SevenNet-0 (machine-learned potential) predicts that TiRuIr2O8 (space group Cmm2) (-1.6% uniaxial strain along [010]) has a strain energy of 2.667 meV atom⁻¹ and a tension-positive uniaxial stress of -4.929 GPa.
PET-OMat-S (machine-learned potential) gives baddeleyite-type TiO2 (space group P2_1/c, no. 14) (+0.8% biaxial strain parallel to (001)) a strain energy of 1.311 meV atom⁻¹ and a ⟨σ∥⟩ (tension positive) of 2.568 GPa.
CHGNet 0.3.0 (machine-learned potential) gives orthorhombic TaW intermetallic (space group Cmmm, no. 65) (-3.6% biaxial strain in (100), no Poisson relaxation) a strain energy of 86.88 meV atom⁻¹ and a ⟨σ∥⟩ (tension positive) of -26.67 GPa.
r2SCAN predicts that zinc-blende AlAs (space group F-43m) (-4.5% biaxial strain in the (110) plane) has a strain energy of 48.23 meV atom⁻¹ and a ⟨σ∥⟩ (tension positive) of -7.631 GPa.